Calculated properties

With LAK on r2SCAN geometries, we obtain for an O atom (of a hydroxyl; neighbours Zn at 1.91 Å (which has 4 O), Zn at 1.99 Å (4 O), Ga at 2.35 Å (5 O); H at 0.993 Å; 0.99 Å from the defect) at interstitial H (charge +1; as a hydroxyl; nearest metals Zn at 2.2 Å, Zn at 2.5 Å, Ga at 2.7 Å, Zn at 2.7 Å and Ga at 2.8 Å) in a-GaZnO (Ga:Zn = 1:1) (remark: such values missed their lab check; a learned potential made the glass; includes a lasting rearrangement of the glass; the sign means little, as η is near 1) a ¹⁷O quadrupole coupling constant (C_Q) of -4.61 MHz and an EFG asymmetry parameter η of 0.76. Calculations on the reaction cyclo[C(CHCH)CH(O)CHCHCH]* → cyclo[C(CHC)CH(O)CHCHCH]* + H* on Rh(100) with rev-vdW-DF2 (remark: this method missed its lab check) yield a forward activation barrier from the adsorbed reactant of 0.59 eV. Calculations on NH$_{3}$-mediated In–O bond scission in the In$_{2}$O$_{3}$ model cluster In(OH)$_{2}$(H$_{2}$O)-OIn(OH)$_{2}$(H$_{2}$O) in water (+3 explicit H₂O, c(etchant) = 1 mol/L, metal first coordinates the entering group, alternative to the most favorable path found) with ωB97M-V/SMD//B3LYP-D4 (remark: this method missed its lab check; the metal has fewer neighbors than in many solids, so may react far more easily than its film; the metal may hold too few waters; ωB97M-V's barriers on metals are below measured ones; forms with a further bridge, which can be much lower, were left out) yield a Δ‡G at 25 °C (greatest increase from the reactants or any preceding local minimum) of 49.8 kJ mol⁻¹. Calculations on the saddle point for the gas-phase RhCl3 + GeH4 → RhHCl2 + GeH3Cl ligand-exchange reaction (2-step reaction in the singlet state, step 2) with ωB97X-D3(BJ) yield a Ge–Cl distance (bond formed in the reaction) of 2.50 Å and a Mayer bond order of the new Ge–Cl bond made by the reaction of 0.41. Calculations on a near-interface Si vacancy in HfSiO$_{4}$/Si(001) (interface 1: upper (001) face of Si next to HfSiO$_{4}$, distance into Si: 8.6 Å, site coordination: 4 Si) with hybrid DFT (HSE06) (remark: one site in one model; the defect moves or rebonds away from this site; not converged with the cell's size; this method missed its lab check; includes rebonding) yield an optical (vertical) transition level ε$_{opt}$(0→-1) above the valence band edge of Si of 1.04 eV, a relaxation energy after the vertical transition from charge 0 to -1 of 0.39 eV, an optical (vertical) transition level ε$_{opt}$(-1→0) above the valence band edge of Si of 0.30 eV, a relaxation energy after the vertical transition from charge -1 to 0 of 0.34 eV and a configuration-coordinate difference ΔQ between the 0 and -1 charge states of 9.5 amu^½ Å. With rev-vdW-DF2, we obtain for an ordered monolayer of the alcohol C18H38O (R-OH → RO* + ½ H2, R = octadecyl) on unmodified RuAl (110) surface (coverage 5.32 molecules nm⁻², 2 per surface cell) (remark: r2SCAN+rVV10's magnetism here may be an artefact) a n(gauche) for the tail bonds of 0 per cell, an average number of bonds between adsorbate and surface, N$_{b}$ of 3 per molecule, a mean bond length between adsorbate O and surface Al of 1.97 Å and a mean bond length between adsorbate O and surface Ru of 2.43 Å. Calculations on a gain peak (mostly the C-H stretch of CH3 bonded to C) in the infrared difference spectrum (after less before, reacting groups only, field normal to the surface, 20 cm-1 line width) of the step O-H* + AlEt3 → O-AlEt2* + C2H6 on hydroxylated monoclinic HfO$_{2}$($\bar{1}$11) slab carrying 2.3 bridging and 2.3 terminal OH groups per square nanometer (A$_{cell}$ = 1.3 nm²) with r2SCAN+rVV10 (remark: not checked against measurements; the product may have lower forms) yield an IR intensity increase ΔI per cell, as one line of the same peak height of 39 km/mol. Calculations on one impact of a neutral 35 eV Ar atom on clean Si$_{0.5}$Ge$_{0.5}$(100) with the p(2×2) buckled-dimer reconstruction (0° off-normal, 0 K slab, initial line of flight 0.80 Å from Ge in the top layer and 1.81 Å from Ge at z = 1.5 Å, depth z positive into the slab from the outermost host atom) with r2SCAN molecular dynamics (remark: one trajectory, not a mean) yield a ΔE$_{pot}$(t = 29.5 fs) of 6.32 eV, a ΔE$_{pot}$(t = 37.5 fs) of 3.41 eV, a ΔE$_{pot}$(t = 60.6 fs) of 7.04 eV, a ΔE$_{pot}$(t = 102.7 fs) of 14.32 eV, a ΔE$_{pot}$(t = 135.7 fs) of 19.39 eV and a ΔE$_{pot}$(t = 182.9 fs) of 22.90 eV.